DFT results

formula; space group; theory; result
Zn3Mn3O8; C2/m; r²SCAN+U; "energy above the convex hull 15 meV per atom; D_calc 5.49 g cm⁻³"
La4Te3S4; C2/m; r²SCAN+rVV10; "band-gap shift per unit pressure -34.0 meV/GPa; calculated V(dE_g/dV) 1.65 eV; calculated V(∂Eg^dir/∂V) 1.57 eV; K 48.7 GPa"
ScHfCu4; F-43m; DFT (r2SCAN); "Re εr at 633 nm wavelength -0.93; imaginary part of the dielectric function at 633 nm 16"
TiPdCd; P4/nmm; DFT (r2SCAN); "N_3d(EF) of Ti in states/(eV·Ti atom) 0.79; N_4d(EF) of Pd in states/(eV·Pd atom) 0.26; N_4d(EF) of Cd in states/(eV·Cd atom) 0.006"